We ran GGA-PBEsol on ordered Mg₀.₂Cd₀.₈Se₀.₂Te₀.₈ (Imm2, no. 44) and found that its bulk modulus is 42 GPa.
When LaSbO4 (I41/a) is calculated with HSE06, the bulk modulus is 121 GPa.